Simulation summary

1. ordered Cs0.5Rb0.5H (11-20) surface (No. 166), 4.4 Å thick film: PBE surface energy per unit area 0.17 J/m2
2. Nb (110) surface, 13.8 Å thick film: ADP (force field) surface energy per unit area 1.60 J/m2; vs lab value: Nb (Im-3m): mean surface energy = 2.1 J/m² (high temperature, printed temperature unit doubtful)
3. CsCl-type TiRu (110) surface, 8.7 Å thick film: PBE surface energy per unit area 2.54 J/m2
4. GaIn2NAs2 (100) surface (No. 119), 8.0 Å thick film: PBE+D3(BJ) (remark: doubtful: it includes the strain energy of another functional's geometry) surface energy per unit area 0.75 J/m2